crystal & symmetry & case & theory & result \\
\hline
Pb3Se2Te & P2/m & (110) surface, 3.8 Å film & HSE06 hybrid DFT & calculated direct band gap 0.807 eV \\
Sc5Co2As & Fmmm & Pb substituting for As, 1 in 4 & r2SCAN meta-GGA & density of states within about 0.4 eV of the Fermi energy 0.940 states/eV per atom \\
MgPd₅ & R32 & Ag replacing Pd (next to 2 Mg and 10 Pd), 1 out of 20 & GGA-PBEsol & density of states within about 0.4 eV of the Fermi energy 1.169 states/eV per atom \\
InGaAl2P4 & P2221 & neutral In vacancy, 32-atom cell & GGA-PBEsol & calculated max. energy gap near E_F 1.166 eV; calculated gap between the highest occupied and lowest unoccupied levels 0.000 eV \\
Cu₂HfSe₃ & P2₁/m & - & r²SCAN+D3(BJ) & lattice constant a 6.990 angstrom; b 3.745 angstrom; unit-cell edge length c 9.937 angstrom; mass density 7.059 g/cm³; mean nearest-neighbor separation 2.463 angstrom; β (conventional cell) 101.1 degrees \\
Y4FeZn3 & P4/mmm & Mg substituting for Zn (14-fold site), 1 in 12 & GGA-PBEsol & substitution energy E_sub 0.61 eV \\
TaPt2S3Se3 & Cm & sheet, 2 layers & rev-vdW-DF2 & density of states within about 0.2 eV of the Fermi energy 0.507 states/eV per atom \\
O₂Ti₅ & - & thin (001)-oriented layer, about 8 Å thick, with hafnium in place of the outermost titanium & HSE06 hybrid DFT & density of states within about 0.2 eV of the Fermi energy 0.459 states/eV per atom \\